{"formula": "alpha-lead orthovanadate", "xc": "r2SCAN", "mean on site force constant (Pb) [N/m]": 85, "mean on site force constant (V) [N/m]": 761, "mean on site force constant (O) [N/m]": 202}
{"formula": "rock-salt strontium sulfide", "xc": "r²SCAN+rVV10", "mean on site force constant (Sr) [N/m]": 87, "mean on site force constant (S) [N/m]": 82}